Crystal; Case; Method; d_min(Hf-Cu) at the Hf solute [Å]; Bader charge of solute Hf [e]; V_Voronoi of the Hf solute [Å^3]
Hf at the Σ11 (113)[1-10] symmetric tilt grain boundary of fcc Cu; most stable site, one solute atom per 0.85 nm²; r²SCAN; 2.61; 1.59; 13.5